Computed values

1. low-density a-InGaZnO<sub>4</sub> model with ρ = 5.53 g·cm⁻³, Ga atom (with a share of the trapped electrons; neighbours O at 1.92, 1.92 and 1.96 Å; nearest metal Zn at 2.51 Å; 1.74 Å from the defect) at an O vacancy (charge 0; the missing O was bonded to 1 In, 2 Ga and 1 Zn; nearest metals Zn at 1.5 Å, Ga at 1.7 Å, Ga at 2.3 Å, In at 2.4 Å and Ga at 3.7 Å): LAK on r²SCAN geometries (remark: such values missed their lab check; a learned potential made the glass) C_Q (e²qQ/h) of ⁷¹Ga 16.8 MHz, asymmetry η<sub>Q</sub> of the quadrupole coupling tensor 0.37